Calculated properties

GeSeSO8 [#8] by HSE06+D3 (remark: doubtful: it relaxed to a cell whose proportions differ from the given one's by over 8%) -> highest zone-centre vibration of the computed cell 1384 cm⁻¹, energy of mixing from GeS2O8 and GeSe2O8 in the C2/m structure 2.577 meV/atom
wurtzite SiGe by GGA-PBEsol -> highest zone-centre vibration of the computed cell 404.1 cm⁻¹